KCuO2 (potassium cuprate(III)) (space group Cmcm, #63) by r²SCAN+rVV10 => formation energy -1.18 eV/atom
Ba3Mg4Ag2 (space group I4/mcm) by r²SCAN+rVV10 => formation energy 0.04 eV/atom
Ba2GdO3I (space group P4/nmm, #129) by r²SCAN+rVV10 => formation energy -3.05 eV/atom
Ga2GeTe (space group P-4m2, #115) by r²SCAN+rVV10 => formation energy -0.21 eV/atom
Ti2B (space group Fm-3m, #225) by r2SCAN => formation energy -0.34 eV/atom
W8CuSi15 (space group P4mm, #99) by r2SCAN => formation energy -0.25 eV/atom
TiFeB6 (space group Pmn21, #31) by r2SCAN => formation energy -0.45 eV/atom
Hf2Ta2N5 (space group C2/m, #12) by r2SCAN => formation energy -1.54 eV/atom
orthorhombic copper germanate (space group Pmma, #51) by r²SCAN+U+rVV10 => formation energy -1.45 eV/atom
Sc6As5Te (space group C2/m) by r2SCAN => formation energy -1.57 eV/atom
ZnIn2As2Te (space group P3m1, #156) by r²SCAN+rVV10 => formation energy -0.41 eV/atom
KNa2PO4 (space group I-42m, #121) by r2SCAN => formation energy -2.38 eV/atom
CoNb8O9 (space group Pmmm, #47) by r2SCAN => formation energy -2.10 eV/atom
Nb11MnSi24 (space group C222) by r2SCAN => formation energy -0.49 eV/atom
ilmenite sodium niobium oxide by r2SCAN => formation energy -2.74 eV/atom; vs measured: NaNbO3 (Pbcm): formation enthalpy -1315.9 kJ/mol (298 K)
Ba2WP3 (space group C2/m, #12) by r2SCAN => formation energy -0.93 eV/atom
AgPtO3 (space group Cmmm, #65) by r2SCAN => formation energy -0.46 eV/atom
Bi2O3 (bismuth trioxide) (space group C2, #5) by r2SCAN => formation energy -1.25 eV/atom; vs measured: Bi2O3 (P21/c): formation enthalpy -577 kJ/mol, or -1.196 eV/atom (298 K)
Lu8Hf6O23 (space group P1, #1) by r2SCAN => formation energy -3.77 eV/atom
La3Co4Si2B2Br (space group P4/mmm, #123) by r2SCAN => formation energy -0.67 eV/atom
YAl15N16 (space group P-42m) by r2SCAN => formation energy -1.55 eV/atom
CaH2 (space group P42/mnm) by HSE06 => formation energy -0.50 eV/atom; vs measured: CaH2 (Pnma): formation enthalpy -186.2 kJ/mol, or -0.6433 eV/atom (298 K)
Lu4Hf2Ta4SiC8 (space group P2/m) by r2SCAN => formation energy -0.74 eV/atom
GaZr2TaO8 (space group I-4) by r2SCAN => formation energy -3.19 eV/atom
ScTiCo2Si2 (space group P21/m, #11) by r2SCAN => formation energy -0.76 eV/atom
B6AsP5 (space group P31m, #157) by r2SCAN => formation energy -0.40 eV/atom
Pb3Zr2TiO12 (space group Pc, #7) by r²SCAN+rVV10 => formation energy -2.31 eV/atom
In3Se3S (space group P-3m1, #164) by r²SCAN+rVV10 => formation energy -0.66 eV/atom
SrCaU2O8 (space group R-3m, #166) by r2SCAN => formation energy -3.46 eV/atom
BaGdB3C3 (space group Cmce, #64) by r2SCAN => formation energy -0.44 eV/atom
wurtzite aluminum antimonide (space group P63mc, #186) by r²SCAN+rVV10 => formation energy -0.23 eV/atom; vs measured: AlSb (F-43m): formation enthalpy -12.034 kcal/mol (298 K)
Na2CrO4 (space group Fddd) by r2SCAN => formation energy -2.06 eV/atom; vs measured: Na2CrO4 (Cmcm): formation enthalpy -1342.2 kJ/mol (298 K)